Computed values

B-O bond-breaking reaction of water with the borosilicate glass model B(OH)F-OSi(OH)3 in aqueous solution (aided by H3PO4), associative pathway, 3 additional explicit waters, etchant concentration 1 mol/L
functional: ωB97M-V/SMD//B3LYP-D4
remark: this method missed its lab check; no saddle was found, so a constrained structure stands in for it
relative electronic energy of TS4 (B–O bond breaking, separated reactants set to zero): -34.9 kJ/mol

the aqueous cleavage of the Si-N bond of SiF3-NHCH3 (a cluster model of SiCN) by water (helped by H3PO4), 3 further explicit waters, etchant at 1 mol/L, associative path
functional: ωB97M-V/SMD//B3LYP-D4
remark: this method missed its lab check
electronic energy of the fourth transition state relative to the separated reactants (Si-O breaks and H transfer): -83.6 kJ/mol
electronic energy change from the separate reactants to the fourth intermediate (adduct): -122.2 kJ/mol
relative electronic energy of the Si–N bond-breaking transition state TS5 (separated reactants as zero): -59.7 kJ/mol
ΔE_el(separated reactants → product complex): -148.1 kJ/mol

the aqueous cleavage of the Zr-N bond of Zr(OH)3-NHZr(OH)3 (a cluster model of the oxidised surface of a nitride of Zr) by H2O2 (keeping its O-O bond), 3 further explicit waters, etchant at 1 mol/L, a path on which the metal first binds the new group
functional: ωB97M-V/SMD//B3LYP-D4
remark: this method missed its lab check; includes the metal's uptake of water; the metal may hold too few waters; forms with a further bridge, which can be much lower, were left out
electronic energy of the fourth transition state relative to the separated reactants (Zr-N breaks and H transfer): -175.8 kJ/mol